First-principles data

- a-GeSe₂, reaction Ge-Se + HCl → Ge-Cl + H-Se of one molecule with one Ge-Se bond, one bond chosen for product stability, 2.4 Å long, coordination 4 Se at the attacked Ge and 2 Ge at the leaving Se, angle at that Se 79°: r²SCAN+rVV10 (remark: this method missed its lab check on reaction energies; a learned potential made the glass) Gibbs free energy of reaction at 25 °C with each gas at 1 bar 0.14 eV, Gibbs free energy of reaction at 400 °C with each gas at 1 bar 0.68 eV, Gibbs free energy of reaction at 900 °C with each gas at 1 bar 1.35 eV
- a-Hf₂Si₂O₅N₂, reaction Hf-N + HCl → Hf-Cl + H-N of one molecule with one Hf-N bond, representative scissile bond of 2.41 Å, attacked Hf center bearing 5 O and 3 N, departing N bearing 2 Si and 2 Hf, angled 90°, 97° and 129° from that bond: r²SCAN+rVV10 (remark: this method missed its lab check on reaction energies; a learned potential made the glass; other bonds change too; the search is unsure in glasses with a metal; the molecule falls apart with no barrier; the attacked bond doesn't fully break) Gibbs free energy of reaction at 25 °C with each gas at 1 bar 0.84 eV, Gibbs free energy of reaction at 400 °C with each gas at 1 bar 1.46 eV, Gibbs free energy of reaction at 900 °C with each gas at 1 bar 2.26 eV